Calculated properties

Compound	Case	Theory	Remark	Initial-state contribution to the substrate-referenced ruthenium 3d5/2 binding-energy shift [eV]	Final-state contribution to the Ru 3d5/2 core-level shift relative to the substrate peak [eV]
clean Ru(0001) surface	surface Ru atom (bonded to 9 Ru, and to Si of the adsorbate; level with the adsorbate-free surface's top heavy atom) beside the adsorbed product of the step SiMe3(NMe2) → SiMe3* + NMe2*, surface concentration Γ = 0.99 nm⁻²	r2SCAN ΔSCF on r2SCAN+rVV10 geometries	its lab check passed, but had no case like this; the product may have lower forms	-0.41	-0.02